First-principles data

monoclinic C3 Ge2 Si4 Sn1 in Cm by OFR2 (remark: doubtful: it includes the strain energy of another functional's geometry) -> energy of mixing from Sn3Si4C3 and Ge3Si4C3 in the Cm structure 6.861 meV/atom